DFT results

MACE-MPA-0 (machine-learned potential) predicts that Li9SbAs2 [No. 71] has a mean atomic volume of 15.6 Å3/atom. hybrid DFT (HSE06) predicts that Ca3MgO4 [No. 65] has a calculated largest energy gap near the Fermi level of 5.622 eV and a calculated gap between the highest occupied and lowest unoccupied levels of 5.622 eV. DFT (r2SCAN) gives the (010) surface of NiSbAs [Pmn21] (9.8 Å film) a mean nearest-neighbour distance of 2.375 Å, a film thickness measured between the outermost atomic centers of 9.312 Å and a minimum atomic pair distance r_min of 2.260 Å. mBEEF gives the (10-11) facet of BaCa2Mg2Sn2 [No. 166] (8.7 Å thick film) a workfunction of 3.26 eV. DFT (LDA) predicts that the (100) surface of Ga3Al2P5 [Imm2] (5.8 Å film) has a conduction band minimum below the vacuum level of 5.28 eV. r²SCAN+rVV10 gives the (001) facet of Ru4Ni [No. 71] (6.5 Å thick film) a workfunction of 4.34 eV. r²SCAN+rVV10 gives the (010) facet of PtPdSi2 [No. 11] (7.1 Å thick film) a workfunction of 4.92 eV. DFT-PBEsol gives the (100) surface of MgRh2Ni [I-4m2] (3.7 Å film) a workfunction of 4.24 eV. DFT (r2SCAN) gives strontium substituting for lanthanum in La2RhPt3Si4 [No. 21] (substituted fraction x = 1/6) a substitutional energy of 1.02 eV. r²SCAN+rVV10 predicts that phosphorus substituting for selenium (site 3 of 3) in ZrSn2Se6 [No. 164] (substituted fraction x = 1/24) has a highest spin magnetic moment among all atomic sites of 0.177 Bohr magnetons. DFT-PBEsol predicts that TaCrMo4 [No. 10] has a lattice parameter a of 4.398 Å, a b lattice parameter of 4.394 Å, a c of 5.157 Å, a density of 11.35 g/cc, a mean nearest-neighbour distance of 2.690 Å and an average distance from Ta to its 8 nearest neighbors of 2.696 Å. DFT-PBEsol gives the (110) facet of Fe2CoPd3 [No. 123] (3.7 Å thick film) a surface energy γ of 2.10 J/m2.